Calculated properties

Crystal & Symmetry & System & Theory & Magnetic moment per atom [μB per atom] \\
\hline
chromium tantalum carbide (Cr$_3$Ta$_3$C$_4$) & No. 164 & under 5 GPa pressure & LAK & 0.60 \\